Calculated properties

According to DFT-r2SCAN, C substituting for N (next to 2 In, 2 Sc and 2 Y) in Y2Sc3In3N8 (P-4m2) (1 in 16) has a calculated HOMO-LUMO gap of 0.000 eV.